First-principles data

crystal  symmetry  system  method  remark  result  observed
La2IrAu3Al4  P-4m2  neutral Al-on-Au antisite (5-fold site), 30-atom cell, from the pure elements  optB88-vdW  doubtful: it includes the strain energy of another functional's geometry  E$_f$ 0.98 eV  -
Ti2Zr2MoC5  R3m  -  DFT-HSE06  -  electronic density of states near the Fermi level (within about 0.4 eV) 0.182 states/eV per atom  -
MoN$_2$Ti$_2$Zr  P2/m  neutral titanium on the molybdenum site, simulation box of 24 atoms  DFT-PBEsol  -  electronic density of states near the Fermi level (within about 0.4 eV) 0.542 states/eV per atom  -
AuCu$_4$Pt$_4$  Imm2  -  DFT-PBEsol  -  electronic density of states near the Fermi level (within about 0.4 eV) 0.680 states/eV per atom; enthalpy of mixing ΔH$_{mix}$ from the Immm end members Pt$_8$Au and Cu$_8$Au -90.67 meV per atom  -
Ag$_2$Pd$_7$  -  (10$\bar{1}$1)-oriented film, around 11 Å thick, {311} surface in the parent cubic setting, substitutional Au on the outermost Ag sites  MS-B86bl  -  vacuum work function 4.93 eV  -
cubic CaO$_3$Si perovskite  Pm$\bar{3}$m  antimony-on-calcium substitution, sublattice concentration 1/8  SevenNet-l3i5 (machine-learned potential)  doubtful: the cell's symmetry or starting geometry may have kept it from a lower structure  substitutional energy 6.75 eV  -
Al$_3$CoNi$_3$  Imm2  -  PBEsol+DMFT  -  largest persistent d-electron local moment in the paramagnet 0.709 μB; largest instantaneous d-shell magnetic moment 1.515 μB; m*/m$_{band}$ 1.857  -
MgO$_4$Zn$_3$  P2$_1$/m  neutral oxygen vacancy (next to 2 Mg and 4 Zn), relative to the pure elements, supercell of 32 atoms  r2SCAN+D4  -  E$_f$ 5.44 eV  -
Al$_2$MoO$_6$  P4$_2$/mnm  (100) surface plane, film 9.0 angstroms in thickness  MS1  -  IP 7.43 eV  -
CdP$_2$Si chalcopyrite  -  selenium-on-cadmium substitution, sublattice concentration 1/10  PBEsol0  -  theoretical largest energy gap near the Fermi level 2.462 eV; theoretical HOMO-LUMO gap 2.462 eV  undoped CdP2Si (I-42d): band gap 2.1 eV (single crystal)
AgCu8  R-3  (10-11) surface, 3.8 Å film  DFT-PBEsol  doubtful  vacuum work function 4.52 eV  -
MgHgZn3Te5  Cm  neutral Zn vacancy (site 2 of 3), 30-atom cell  AM05  doubtful  theoretical largest energy gap near the Fermi level 0.564 eV  -